First-principles data

Mg3La2YAg3 (space group Amm2) | HSE (remark: doubtful: it includes the strain energy of another functional's geometry) | energy of mixing from MgLaAg and MgYAg in the P-62m structure: 3.433 meV/atom